Crystal  Space group  Case  Method  Volume [Å^3/atom]
hexagonal Zr2PdN  No. 194  -  PET-MAD-S 1.6 (machine-learned potential)  16
cubic AgTlInAlF6  No. 216  -  HISS  16
tetragonal AlB2N3  No. 115  -  PET-OMAD-S (machine-learned potential)  7
monoclinic CaBeSe2  No. 8  -  PET-OMAD-S (machine-learned potential)  22
trigonal Al2WO6  No. 162  at 5 GPa  DFT-PBEsol  9
monoclinic KCP  No. 9  -  HISS+SOC  31
MgRh2NiC  P4/mmm  -0.8% biaxial strain in the (110) plane  MACE-MPA-0 (machine-learned potential)  12
orthorhombic Hf2ZrPt3Ni3Zn3  No. 44  -  DFT-r2SCAN  15
orthorhombic LiRhF4  No. 65  +2.4% uniaxial strain along [010]  DFT-r2SCAN  11
CuScCl4  I-4  -  vdW-DF3-opt2  25
monoclinic SnPbMg2SeTe3  No. 6  -  DFT-HSE06  33
rhombohedral AlBP2  No. 160  -  DFT-PBEsol  16